First-principles data

At the PBEsol+D3(BJ) level, a neutral Ge vacancy (site 2 of 2) in GeC in P2/m (32-atom cell) shows a calculated HOMO-LUMO gap of 0.000 eV.
At the HSE06 level, a neutral zirconium-site vacancy (VZr) in Zn$_{4}$FeZr in F$\bar{4}$3m (24 atoms per supercell) (remark: doubtful: the moment doesn't fit the electron count, so bands are partly filled on this k-mesh) shows a calculated HOMO-LUMO gap of 0.000 eV, a net spin magnetisation per cell of 7.5 μ_B and a maximum local spin moment of 3.018 μ_B.
According to PBEsol, PtNi3O6 in R3 has a calculated HOMO-LUMO gap of 0.110 eV and a calculated largest energy gap near the Fermi level of 0.271 eV.
According to r²SCAN+D3(BJ)-ATM, a neutral Ga vacancy (site 3 of 4) in Ga9NAs8 in P31m (36-atom cell) has a calculated HOMO-LUMO gap of 0.000 eV.